Calculated properties

Within r2SCAN, AlSb (F-43m) at 6.25% Mg occupancy of the Al site (1.1×10²¹ Mg atoms per cm³) (neutral dopants in a periodic supercell, lattice constants fixed at the undoped r2SCAN+rVV10 values, without SOC) (remark: not checked against measurements) is found to have a shift of the valence band edge on doping (aligned at the host's cores) of 0.100 eV, a spectral weight kept by the valence band edge of 96 %, a share of the valence band edge on Mg of 0.7 %, a shift of the conduction band edge on doping (aligned at the host's cores) of 0.087 eV, a spectral weight kept by the conduction band edge of 97 % and a share of the conduction band edge on Mg of 0.7 %.
Within B3LYP-D4/C-PCM, the first transition state in the aqueous cleavage of the Ge-O bond of Ge(GeH3)3-OH (a cluster model of germanium) by water (3 further explicit waters, in pure water, associative path; at this point: Ge-O forms and 2 H transfers) is found to have a Ge-O distance (bond to the leaving group) of 2.112 Å, a magnitude of the imaginary frequency of 352 cm-1, a Ge-O distance (forming bond) of 2.383 Å and an angle between the forming bond and the bond to the leaving group of 171 degrees.
Within r2SCAN, an O vacancy whose neighbors include 2 N in place of 2 O, near the interface of a-SiO2 on a-InGaZnO4 (in the amorphous SiO2, 0.3 Å away from interface 1) (remark: one site in one model; a nearby site is lower; a lower state of another sort isn't counted; involves a charge at which two N have bonded as N2 or its anion; the defect moves or rebonds away from this site; includes a wider rearrangement of the stack; an unsure charge correction; not checked against measurements) is found to have a passivation reaction energy (negative if exothermic) exchanging atoms with N2 molecules and O2 molecules (Fermi level at mid-gap of amorphous InGaZnO4) of 6.30 eV.
Within r²SCAN+rVV10, a slab model of the tetragonal HfO2 (100) surface (P42/nmc, free-standing, 8 cation layers) (indices based on a 3.6 × 3.6 × 5.2 Å unit cell, 2×1 in-plane supercell, no adsorbates) (remark: not checked against measurements; it may have no barrier to the lower form; only metastable) is found to have a mean bond length of O bound to 2 cations (at the face with the lower vacuum level) of 2.05 Å, a mean Bader charge of O bound to 2 cations (at the face with the lower vacuum level) of -1.26 e, a mean bond length of O bound to 3 cations (at the face with the lower vacuum level) of 2.15 Å and a mean Bader charge of O bound to 3 cations (at the face with the lower vacuum level) of -1.31 e.
Within PBE0-D3(BJ)/SMD//B3LYP-D4 with no outer waters and a literature proton hydration energy, the loss of H⁺ and H2O from [Zr(C4H4O6)(H2O)6]²⁺ to give [Zr(C4H4O6)(OH)(H2O)4]⁺ in aqueous solution (ligand, in any protonation state: L-tartrate) (remark: the same calculation in ωB97M-V/SMD missed its lab check; the method's mean absolute error on like measurements is 4.1 log units) is found to have a pKa at 25 °C of -0.7.
diffusion of the pair of substitutional W and a vacancy on Si sites in bulk C54 TiSi2 was studied in PBEsol (remark: not checked against measurements), where its migration barrier equals 1.08 eV.
Si-doped GaAlAs2 (P-4m2, 3.12% of Al sites substituted, 3.4×10²⁰ cm⁻³) (atomically ordered alloy, neutral dopants on a regular lattice, r2SCAN cell of the dopant-free crystal, SOC off) was studied in TASK on r²SCAN geometries (remark: the same calculation in HSE06 missed its lab check; the sampled k-points may miss some valleys), where its optical effective mass (undoped host with as many electrons in jellium) equals 0.281 m_e and its unscreened plasma energy (undoped host with as many electrons in jellium) equals 1.30 eV.
An ordered monolayer of the amine C4H11N (R-NH2 → RNH2*, R = butyl) on bare rutile GeO2(110) (2.8 molecules per nm², 1 per cell) was studied in rev-vdW-DF2 (remark: sensitive to the slab's thickness), where its number of gauche bonds in the tails equals 0 per cell, its mean number of bonds to the surface equals 1 per molecule and its bond length from the molecule's N to the surface's Ge equals 2.08 Å.
SiCl4 on Si-precovered (15.3 nm⁻²) Ni-terminated δ-Ni2Si(100), b<a<c (periodic surface cell of 1.05 square nanometres) was studied in r²SCAN+rVV10//rev-vdW-DF2 (remark: the same calculation in rev-vdW-DF2 missed its lab check on clean surfaces; it binds differently on the clean surface), where its change in adsorption energy from the clean surface (positive if weaker) equals 0.67 eV.
Pd on Y's site in rhombohedral YOF [R-3m] was studied in DD-RSH-CAM (remark: this charge state isn't settled), where its distance from the Pd atom to its nearest neighbour, O (charge -1) equals 1.95 Å, its displacement of the Pd atom from the lattice site (charge -1) equals 1.06 Å, its distance from the Pd atom to its nearest neighbour, O (charge -2) equals 2.14 Å, its displacement of the Pd atom from the lattice site (charge -2) equals 0.89 Å, its distance from the Pd atom to its nearest neighbour, O (charge -3) equals 2.07 Å and its displacement of the Pd atom from the lattice site (charge -3) equals 1.09 Å.
Substitutional Au on the Ti site (Au_Ti) in rutile titania (total magnetization 1 μB (charge 0) and 0 μB (charge -1), defect in a metastable atomic configuration at charges 0 and -1) was studied in HSE06 (remark: one charge is never the lowest (negative U); depends on the cell's size; the host also self-traps holes; a lower state was found; such values missed their lab check), where its emission width at 0 K (hole capture at charge -1) equals 0.54 eV.
The reaction O-ZnMe* + H2O → O-Zn(OH)* + CH4 (co-reactant's ligand exchange; following O-H* + ZnMe2 → O-ZnMe* + CH4; the grafted Zn is bonded to one O and two OH of the surface) on hydroxyl-terminated β-Ga2O3(010), 5.8 terminal OH and 5.8 bridging OH per nm² (1.37 nm² simulation cell) was studied in r²SCAN+rVV10 (remark: this method missed its lab check on barriers), where its activation barrier (from the adsorbed state) equals 1.09 eV, its transition-state energy (relative to the separated reactants) equals 0.17 eV and its reverse barrier (from the adsorbed products) equals 0.52 eV.
the H2O2/NH3(aq) oxidation of GeH3-H (Ge-H bond) (one-step oxidation mechanism, with 3 additional explicit waters, etchant as a preformed complex at 1 M) was studied in ωB97M-V/SMD//B3LYP-D4 (remark: this method missed its lab check), where its electronic energy of the reactant complex relative to the separated reactants equals -17.5 kJ/mol and its electronic energy of the product complex relative to the separated reactants equals -383.9 kJ/mol.
Within r²SCAN+rVV10//rev-vdW-DF2, the reaction 3 Rh(acac)3(g) + 4 SiH3CH3(g) → Rh3Si4(s) + 9 CH3CCH(g) + 4 CH2CO(g) + 14 CO(g) + 43/2 H2(g) (acac: acetylacetonate) (remark: this method missed its lab check, putting depositions too far uphill) is found to have an electronic reaction energy of 45.08 eV, a reaction free energy with each gas at 1 bar (200 °C) of 10.37 eV, a reaction free energy with each gas at 1 bar (300 °C) of 4.30 eV and a reaction free energy with each gas at 1 bar (400 °C) of -1.78 eV.
Sc on Si's site at the C core of the basal 30° Shockley partial in SiC (silicon carbide) [#186] (4H polytype, Burgers vector 1/3⟨1-100⟩, line along ⟨11-20⟩, glide plane (0001), core structure: glide set, with its core atoms paired along the line, one defect per 12.3 Å of line) was studied in r2SCAN, where its distance from Sc to its nearest atom (in the bulk, charge -1) equals 2.11 Å and its Löwdin charge of Sc (in the bulk, charge -1) equals 1.06 e.
the reaction IrCl(CO)3* → IrCl(CO)2* + CO* on Ir(111) precovered with 5.8 CO per nm² (1.03 nm² cell) was studied in r²SCAN+rVV10//rev-vdW-DF2 (remark: the same calculation in rev-vdW-DF2 missed its lab check on clean surfaces' barriers; the layer rearranges into a higher form than its reference, and a lower one may exist), where its activation barrier from the adsorbed reactant equals 0.24 eV, its energy of the transition state relative to the gas-phase reactant equals -2.85 eV and its energy of the transition state less that on the clean surface, both relative to the gas equals 1.08 eV.
As on C's site next to Mg on C's site in C [Fd-3m] (charge 0, spin 1/2, about C3v symmetry, nucleus: C with 4 C at 1.53 to 1.54 Å, 6.1 Å from the atom with the most spin, mean of 3 alike) was studied in DD-PBE0 on HSE06 geometries, where its isotropic ¹³C hyperfine coupling a equals 6.99 MHz, its axial ¹³C hyperfine coupling b (A∥ = a + 2b) equals 0.76 MHz and its net spin on the atom (in its Voronoi cell) equals 0.005 electrons.
The band of the O-H stretch of weakly hydrogen-bonded OH bonded to Hf and Si (one mode per cell) at the reacting site after the step O-HfI3* + H2S → O-HfI2(SH)* + HI (earlier: HfI4 binds at O-H and loses I as HI) on (101) surface of α-cristobalite SiO2 with 4.9 Q³ silanols/nm² (slab model with a cell area of 1.6 nm²) was studied in PBEsol (remark: not checked against measurements; the product may have lower forms; rough, from few k-points), where its infrared intensity (per cell, summed over both in-plane directions) equals 560 km/mol.
gaseous PH2(NEt2) (name: (diethylamino)phosphine) was studied in G0W0@ωB97X-D3(BJ)//ωB97X-D3(BJ), where its binding energy of occupied level 7 (counted from the highest, with levels of like energy grouped) equals 13.3 eV, its binding energy of occupied level 8 (counted from the highest, with levels of like energy grouped) equals 13.9 eV, its binding energy of occupied level 9 (counted from the highest, with levels of like energy grouped) equals 14.7 eV, its binding energy of occupied level 10 (counted from the highest, with levels of like energy grouped) equals 15.8 eV, its binding energy of occupied level 11 (counted from the highest, with levels of like energy grouped) equals 16.4 eV and its binding energy of occupied level 12 (counted from the highest, with levels of like energy grouped) equals 18.4 eV.
An O atom (bonded to 1 Ga and 2 Zn at 1.81 to 1.97 Å) (the lower in coupling of 2 such) in In-Ga-Zn oxide (amorphous, 1:3:6 metal atomic ratio) (pristine structure from quench run 8) was studied in LAK on r²SCAN geometries (remark: such values missed their lab check; a learned potential made the glass; the sign means little, as η is near 1), where its quadrupole coupling C_Q of ¹⁷O equals -4.25 MHz.
Within r²SCAN on r²SCAN+rVV10 geometries, a Pca2_1 ZrO2 (001) slab in vacuum (6 cation layers) (polar c axis, 2 NH3 adsorbed on each surface per 27 Å² cell, surfaces labeled by the as-cut polarization) (remark: not checked against measurements; the film left that phase as it relaxed, and what it became depends on the search; sensitive to the arrangement of H) is found to have a vacuum level at the polarization's positive face minus that at its negative face of 0.00 eV.
The reaction Si-H* + Ni(acac)2 → Si-Ni(acac)* + Hacac (ligand exchange on a hydrogen-ended surface) on silicon (100)-(2×1) surface, dimer dangling bonds each saturated by one H (1.18 nm² simulation cell) was studied in r²SCAN+rVV10 (remark: not checked against measurements), where its adsorption energy before reaction (negative if bound) equals -0.67 eV, its reaction energy (from the separated reactants to the separated products) equals 0.75 eV, its reaction energy (from the separated reactants to the adsorbed products, before desorption) equals 0.00 eV and its desorption energy of the gaseous product equals 0.74 eV.
(CH3)2NNH2* → CH3N(CH2)NH2* + H* on Mo(110) precovered with 10.7 NH/nm² (periodic surface cell of 1.12 square nanometres) was studied in harmonic transition-state theory on r²SCAN+rVV10//rev-vdW-DF2 (remark: the same calculation in rev-vdW-DF2 missed its lab check on clean surfaces' barriers; may be too fast, as any rise to the separated fragments isn't counted), where its log10 of the forward rate constant in s⁻¹ (200 °C) equals 2.5, its log10 of the forward rate constant in s⁻¹ (300 °C) equals 3.9, its log10 of the forward rate constant in s⁻¹ (400 °C) equals 4.9 and its log10 of the reaction probability per collision from the gas (300 °C, if the layer doesn't block it) equals -6.6.
the gas-phase dissociative ionization e⁻ + MoCpH(CO) → MoCp(CO)⁺ + H + 2 e⁻ was studied in CCSD(T)//ωB97X-D3(BJ) (remark: not checked against measurements; some of this molecule's thresholds have a large triples correction), where its thermochemical threshold energy at 0 K equals 9.28 eV.
O vacancy with added N near the amorphous Al2O3/amorphous InGa3Zn2O8 interface (in the amorphous Al2O3, 1.2 Å away from interface 1) was studied in HSE06 (remark: one site in one model; a nearby site is lower; a lower state of another sort isn't counted; includes a wider rearrangement of the stack; a lower structure may be missing; the passivant doesn't stay bonded at the defect; not checked against measurements), where its binding energy (positive if bound) relative to a free N atom (Fermi level at the VBM of amorphous InGa3Zn2O8) equals 6.49 eV.
Within r²SCAN+rVV10 on rev-vdW-DF2 geometries, an ordered monolayer of the phosphonic acid C8H19O3P (R-PO(OH)2 → RPO3H* + H*, R = octyl, H* on a surface anion) on bare tetragonal SrTiO3(001), TiO2-ended (grafting density 4.95 molecules/nm², 3 per simulation cell) (remark: this kind of calculation missed its lab check; such changes were mostly too negative; a proton has passed between the heads, so the equation gives their average form) is found to have a change in work function on coating (the step in the vacuum level, with no band bending) of -0.64 eV.
Within PBEsol ΔSCF on r²SCAN+rVV10 geometries, a C atom (in a molecule with no bond to the surface; bonded to 2 H, N and C; one of 4 alike) of intact adsorbed SiH2(NEt2)2 on hydroxylated α-Al2O3(0001) (15.3 bridging OH/nm²) (adsorption density 0.73 nm⁻²) (remark: not checked against measurements) is found to have a core-level C 1s binding-energy shift (relative to C bonded to 2 H, N and C in gaseous SiH2(NEt2)2) of -1.13 eV.
Within HSE06, Sn on Te's site in rhombohedral Bi2Te3 [R-3m] (on the 6c site with 3 Bi + 2 Te neighbours at a mean 3.36 Å) (remark: a lower state may be missing; a further charge may be stable; a charge may not be stable; this method missed its lab check) is found to have a highest stable charge of 4 e.
Within LAK on r²SCAN geometries, an O atom (bonded to 2 Ga and 2 Zn at 1.88 to 2.13 Å) in amorphous gallium-zinc oxide (5:1 Ga:Zn) (pristine structure from quench run 4) (remark: such values missed their lab check; a learned potential made the glass; the sign means little, as η is near 1) is found to have a quadrupole coupling C_Q of ¹⁷O of -1.94 MHz.
Within r2SCAN, the (001) facet of BaTiO3 (BTO) [#99] (tetragonal perovskite structure, 16.5 Å slab, with a stepped cut in a cell of 7.94 × 7.94 Å, on one of the slab's two faces, for the O atom 0.02 Å below the outermost atom) (remark: in r2SCAN the structure is unstable, or nearly so, even before it's strained; may depend on the slab's thickness) is found to have a Bader charge of -1.21 e and a shortest O-Ti distance of 1.771 Å.
Mg on Hf's site next to a vacancy of O in HfZrO4 [Pc] (an ordered alloy, in its lowest form at each charge) was studied in HSE06 (remark: the supercell may bias an open shell's anisotropy; a doubtful electronic state; not checked against measurements), where its transition level above the valence band top at a hydrostatic volume change of -1.5% (0/-1) equals 4.445 eV, its transition level above the valence band top at a hydrostatic volume change of +1.5% (0/-1) equals 4.441 eV, its transition level above the valence band top at -2% biaxial strain in the (001) plane (0/-1) equals 4.494 eV, its transition level above the valence band top at +2% biaxial strain in the (001) plane (0/-1) equals 4.408 eV, its transition level above the valence band top at -1% strain under uniaxial stress along [100] (0/-1) equals 4.433 eV and its transition level above the valence band top at +1% strain under uniaxial stress along [100] (0/-1) equals 4.451 eV.
Within HISS, interstitial H (H_i) in zincblende zinc sulphide [#216] (net magnetization 1 μB (q = 0), 0 μB (q = -1)) (remark: one charge is never the lowest (negative U); such values missed their lab check) is found to have a vertical emission energy if radiative (electron capture at charge 0) of 0.83 eV, a vertical photoionization energy (electron release from charge -1) of 3.01 eV, a vertical emission energy if radiative (hole capture at charge -1) of 0.91 eV and a vertical photoionization energy (hole release from charge 0) of 3.09 eV.